At the r2SCAN+rVV10 level, trigonal In3SnTe3I2 (P3m1) shows a formation enthalpy of -0.5 eV/atom. At the r²SCAN level, rhombohedral Mg13InTe7Se7 (R3) (temperature: 300, carriers: electrons, doping: 19) shows an electron drift mobility along the second-best axis at T = 300 K from AMSET of 27 cm2/V·s, a POP share of the total electron scattering rate at 300 K (pure crystal) of 97 %, a polar optical phonon scattering rate of electrons in the pure crystal at 300 K of 98.7 per ps, a μn from AMSET at 300 K and 10¹⁹ electrons/cm³ of 28 cm2/V·s, an electrical conductivity σ calculated with AMSET for 10¹⁹ cm⁻³ electron doping at 300 K of 45 S/cm and a peak n-type thermoelectric power factor S²σ at 300 K along the most favorable axis, from AMSET of 2.8 μW/(cm K²). At the r²SCAN level, a (010) slab of orthorhombic ErScNi (Pmc21) (NSP calculation) shows a surface formation energy of 1.2 J/m^2. At the r²SCAN level, hexagonal LaAl3C3 (P63mc) shows a modulus of rigidity (G) of 113 GPa and a tensile modulus of 269 GPa. According to r²SCAN, rhombohedral Zr15MoO6N18 (R3) has a total magnetic moment per atom of 0.0 μ_B/atom. At the r2SCAN+U level, orthorhombic Ni3Mn3V4O16 (C2221) shows a formation enthalpy of -2.1 eV/atom. According to r²SCAN, Mn3Fe9Co (P1) has a D_calc of 7.70 g/cm3, an energy above the convex hull of competing phases of 103 meV atom⁻¹, an atomization energy per atom of 4.29 eV/atom and a D(EF) of 0.64 per eV per atom. At the HSE level, monoclinic Bi(TeO3)I (P21/c) shows a calculated VBM–CBM gap of 3.4 eV.